crystal	space group	case	functional	theoretical bandgap energy [eV]
Ag1 Cu4	P4/nmm	(001) facet, slab thickness = 17.1 Å	hybrid DFT (HSE06)	0.00